{"formula": "surface-fluorinated (-111)-oriented monoclinic HfO2 (fluorine areal density 18.3 nm⁻²)", "case": "surface Hf atom (bonded to 4 F and 4 O; 2.2 Å below the adsorbate-free surface's top heavy atom) beside intact adsorbed acetic acid, adsorbed at a surface density of 0.76 × 10¹⁴ per cm²", "xc": "r2SCAN ΔSCF on r2SCAN+rVV10 geometries", "remark": "its lab check passed, but had no case like this; the surface is metastable, as it has a lower form; a bond of the surface opens; less sure for a transition metal in a compound", "core-level Hf 4f7/2 binding-energy shift (relative to the substrate's own line) [eV]": 0.92, "initial-state part of the Hf 4f7/2 shift (relative to the substrate's own line) [eV]": 0.58, "final-state (screening) part of the Hf 4f7/2 shift (relative to the substrate's own line) [eV]": 0.34}